DFT results

Q: What does DFT-LDA give for the B2 AuMg (110) surface (Pm-3m, No. 221) (20.8 Å film)?
A: The electron work function is 4.36 eV.

Q: What does GGA-PBE give for a slab cut parallel to the (001) plane of MgO (about 8 Å thick)?
A: The CBM depth below vacuum is 1.62 eV.

Task: estimate the GGA-PBEsol result for Cd substituting for Ga (3-fold site) in Ga2CS (R3m) (1 in 14) (remark: doubtful).
Answer: unit-cell parameter a 3.495 angstrom, lattice parameter c 18.40 angstrom, average bond length at the dopant site (3 nearest neighbors) 2.248 angstrom and relative change in volume per atom 2.271 %

Q: What does r2SCAN meta-GGA give for a neutral vacancy on the Al sublattice (site 2 of 2) in Al<sub>2</sub>GaAs<sub>3</sub> (P3m1, No. 156) (24-atom cell, from the pure elements) (remark: doubtful)?
A: The ΔE<sub>f</sub> is 4.20 eV.

Task: estimate the GGA-PBEsol result for the RuTiO<sub>4</sub> (100) surface (P-42<sub>1</sub>m, No. 113) (7.0 Å film).
Answer: electron work function 6.34 eV

Task: estimate the GGA-PBEsol result for LiAgTa2O6 (R32).
Answer: enthalpy of formation -2.40 eV per atom

Task: estimate the r2SCAN meta-GGA result for Pd replacing Ni (next to 10 Al and 2 Ni) in Al<sub>4</sub>Ni<sub>3</sub> (C2/m, No. 12) (8.33% Pd).
Answer: near-Fermi-level density of states (DOS, window half-width ≈ 0.4 eV) 0.247 states/eV per atom

Q: What does GGA-PBE give for a slab cut parallel to the (001) plane of TiSi (about 10 Å thick, with Pt for the outermost Si)?
A: The avg. NN distance r<sub>NN</sub> is 2.486 angstrom, the height difference Δz between the highest and lowest atoms is 9.185 angstrom and the nearest-neighbor distance between a substituted site and the rest of the film is 2.439 angstrom.

Task: estimate the PET-MAD-S 1.6 (machine-learned potential) result for the tetragonal MoSi<sub>2</sub> (110) surface (6.8 Å film).
Answer: surface energy 2.20 J/m^2

Task: estimate the GGA-PBEsol result for spinel Cu2GeO4 (I41/amd).
Answer: enthalpy of formation -0.95 eV per atom

Q: What does MACE-MPA-0 (machine-learned potential) give for TaNaKAsO<sub>6</sub> (F-43m, No. 216)?
A: The bulk modulus K is 171 GPa.

Q: What does GGA-PBEsol give for rock-salt ZnO (Fm-3m)?
A: The longitudinal wave speed c<sub>L</sub> in a polycrystal is 6.061 km s⁻¹, the isotropic aggregate V<sub>S</sub> is 3.013 km s⁻¹ and the Debye temperature from elastic constants is 474.6 K.
In experiments on ZnO (hexagonal, point group 6mm, P63mc), the longitudinal speed of sound is 6400 m/s (single crystal, extensional mode). In experiments on ZnO (wurtzite, P63mc), the Debye temperature is 419.1 K (298 K, from elastic constants, Hill average of single-crystal elastic constants, ultrasonic pulse). In experiments on ZnO (zincite, P63mc), the transverse speed of sound is 2.95 km/s.